* Cd2BaLi2Ge2 (space group #166), ε_[1-100] = -1%, uniaxial: CHGNet 0.3.0 (machine-learned potential) elastic strain energy 0.142 meV/atom, stress along the uniaxial loading direction (positive for tension) -0.145 GPa
* Rh3YSi2 (space group #191): AM05 volume 15.6 Å^3/atom
* B2 USb: rVV10 elastic stiffness c12 53.73 GPa, elastic stiffness c44 26.11 GPa, highest spin moment of any atom 2.546 μ_B, Poisson's ratio νH in the Hill approximation 0.331, vL (polycrystal) 3.224 km/s, polycrystalline transverse sound velocity 1.619 km/s [measured: USb (NaCl type, Fm-3m): ordered moment 2.8 μB (for U)]
* TiYF6 (space group #225): PBEsol+DMFT maximum long-time d-shell magnetic moment in the paramagnetic phase 0.976 μ_B, largest instantaneous d-electron local moment 1.205 μ_B